According to an optimally tuned hybrid with spin-orbit coupling, RbSb (P212121) has a calculated bandgap energy of 1.4 eV. Measurements on it find a band gap of 0.88 eV.

According to r²SCAN, NdIrP (I41md) (remark: 4f moments left out) has a net spin moment of 0.0 Bohr magnetons per atom.

At the DD-r2SCANH with spin-orbit coupling level, thallium(I) orthovanadate (Tl3VO4) (Imm2) shows a DD-r2SCANH minimum direct gap minus fundamental gap of 0.20 eV.

According to r²SCAN, W2TcCo2Si (Cmcm) has a volume per atom of 13 Å³ per atom.